Computed values

Formula  Space group  System  Theory  Vertical distance above the unrelaxed step edge [angstrom]  Lateral position relative to the bulk-terminated step edge (lower-terrace side positive) [angstrom]  Nearest Co–Rh separation [angstrom]
cubic Rh  Fm-3m  foreign Co atom on the (111) crystal face, unreconstructed stepped (332) surface, 12.3 Å wide terraces, close-packed B steps with triangular microfacets, one first-layer Rh at the step bottom replaced by Co every 8.0 Å along the step  PBEsol  -2.19  0.79  2.56